[PBEsol] AlCo3Sc2 (space group P63/mmc, #194): elastic modulus C33 = 244.7 GPa, elastic modulus C44 = 34.35 GPa, νH = 0.330, speed of sound (longitudinal, polycrystalline) = 6.175 km/s, S-wave velocity of the polycrystalline material = 3.114 km/s, ΘD (elastic) = 434.8 K
[PBEsol] In4SrBaO8 (space group Pm, #6), pressurized to 8 GPa: calculated lowest direct bandgap = 2.498 eV
[N12-SX] InGa2BSb4 (space group P-4m2): calculated lowest direct bandgap = 0.327 eV
[r2SCAN] Ga5Al2N7 (space group Imm2), Imm2 order with 43% unlike pairs: formation energy = -0.96 eV per atom